Calculated properties

Task: estimate the DD-RSH-CAM + a hydrogenic model with r²SCAN's band mass result for Br on the O site in tausonite (strontium titanate) (remark: this method missed its lab check).
Answer: ε(+/0) − E$_v$ 4.27 eV and E$_c$ − ε(+/0) 0.00 eV